{"compound": "a shorted capacitor of monoclinic (P21/c) Hf0.5Zr0.5O2 (001) between Ir(110) electrodes", "system": "8 cation planes thick, ordered alloy, clamped to the polar phase's lattice, twofold axis a along the polar phase's long axis, fcc Ir strained to fit the film, abrupt single-domain model, at the narrower of its two interfaces", "method": "r2SCAN+rVV10", "remark": "not checked against measurements", "areal number density of film O to electrode Ir contacts [per nm²]": 6.3, "closest O(film)···Ir(electrode) contact [Å]": 1.93, "mean contact distance between the film's oxygen and the electrode's iridium atoms [Å]": 2.02, "areal number density of film Hf to electrode Ir contacts [per nm²]": 11.4, "closest Hf(film)···Ir(electrode) contact [Å]": 2.82, "mean contact distance between the film's hafnium and the electrode's iridium atoms [Å]": 3.23}